Computed values

monoclinic V2LiNaSe3S in C2/m, monoclinic; r²SCAN+D3(BJ) (remark: doubtful: it includes the strain energy of another functional's geometry); enthalpy of mixing ΔH_mix from the P-3m1 end members NaLiV2S4 and NaLiV2Se4 8.542 meV atom⁻¹